{"formula": "Re2Sb4O13", "sg": "P-1", "xc": "r2SCAN+rVV10", "net magnetic moment μ [μ_B/atom]": 0.0}
{"formula": "NbSCl", "sg": "R3m, No. 160", "xc": "r2SCAN+D4", "net magnetic moment μ [μ_B/atom]": 0.0}
{"formula": "BaCa2PN", "sg": "Cc, No. 9", "xc": "r2SCAN meta-GGA", "net magnetic moment μ [μ_B/atom]": 0.0}
{"formula": "CaY2Te3", "sg": "P-3m1", "xc": "r2SCAN+rVV10", "net magnetic moment μ [μ_B/atom]": 0.0}